DFT-r2SCAN run on orthorhombic BeCdS2 (Pmc21, No. 26) finished: ΔHf = -0.95 eV per atom
DFT-r2SCAN run on hexagonal Ho2Mn12P7 (P-6, No. 174) finished: ΔHf = -0.77 eV per atom
DFT-r2SCAN run on Rb2NaZrOF5 (I4mm) finished: ΔHf = -3.37 eV per atom
DFT-r2SCAN run on orthorhombic AsSZr (Immm, No. 71) finished: ΔHf = -1.42 eV per atom
r2SCAN+U run on trigonal FeMgNpO6 (P-31c, No. 163) finished: ΔHf = -2.28 eV per atom
DFT-r2SCAN run on HfZn11Al (C2/m) finished: ΔHf = -0.09 eV per atom
DFT-r2SCAN run on tetragonal HPRuSr (P4/nmm, No. 129) finished: ΔHf = -0.94 eV per atom
r2SCAN+U run on triclinic O2V (P-1, No. 2) finished: ΔHf = -2.44 eV per atom; vs experimental value: V2O4 (α, P21/c): formation enthalpy = -341.1 kcal/mol (298 K)
DFT-r2SCAN run on triclinic ordered Mg0.5Cd0.5S (P1, No. 1) finished: ΔHf = -1.17 eV per atom
DFT-r2SCAN run on hexagonal Ga3PdPt2Sc3 (P-62m, No. 189) finished: ΔHf = -1.08 eV per atom
DFT-r2SCAN run on monoclinic K2Cu5(OH)4Cl8·2H2O (Pc, No. 7) finished: ΔHf = -1.09 eV per atom
r2SCAN+U run on rhombohedral Ni2O8SrV2 (R-3, No. 148) finished: ΔHf = -2.27 eV per atom
DFT-r2SCAN run on tetragonal AgAuY (I4mm, No. 107) finished: ΔHf = -0.65 eV per atom
DFT-r2SCAN run on orthorhombic AlGa2NiPt2Zr3 (Amm2, No. 38) finished: ΔHf = -0.96 eV per atom
DFT-r2SCAN run on monoclinic CuPdRbSe5 (P21/m, No. 11) finished: ΔHf = -0.51 eV per atom
DFT-r2SCAN run on tetragonal Au3IrSn4Sr2 (P-4m2, No. 115) finished: ΔHf = -0.53 eV per atom
r2SCAN+rVV10 run on Li6GeI8 (Fm-3m) finished: ΔHf = -1.15 eV per atom
DFT-r2SCAN run on Sc5Ru4Sn (P4/mmm) finished: ΔHf = -0.62 eV per atom
r2SCAN+rVV10 run on monoclinic CeDy2Rb3S6 (C2/m, No. 12) finished: ΔHf = -2.16 eV per atom
r2SCAN+rVV10 run on tetragonal CoRuS2 (P-4m2, No. 115) finished: ΔHf = -0.37 eV per atom
DFT-r2SCAN run on rhombohedral AgIr3Y4 (R-3m, No. 166) finished: ΔHf = -0.77 eV per atom
r2SCAN+U run on cubic Mg3O4V (Pm-3m, No. 221) finished: ΔHf = -2.80 eV per atom
r2SCAN+U run on cubic NiNpO6Ra2 (Fm-3m, No. 225) finished: ΔHf = -2.78 eV per atom
DFT-r2SCAN run on TlCa2TaO6 (R3) finished: ΔHf = -2.67 eV per atom